{"formula": "reaction MoCp(CO)2(NO)* + O* → MoCp(CO)(NO)* + CO2* on Mo(321) precovered with 10.8 O per nm²", "case": "supercell area of 1.67 nm²", "xc": "rev-vdW-DF2", "remark": "the barrier may be too high, as the path starts above the reactants' lowest state; the layer rearranges into a higher form than its reference, and a lower one may exist", "Mo-C bond length in the transition state (breaking bond) [angstrom]": 2.60, "dTS(C-O), forming bond [angstrom]": 1.39, "absolute value of the transition-state imaginary frequency, frozen slab [1/cm]": 163, "net charge on the adsorbate at the saddle point (Bader partitioning) [e]": -3.31, "zero-point energy contribution to the forward activation barrier [eV]": -0.04}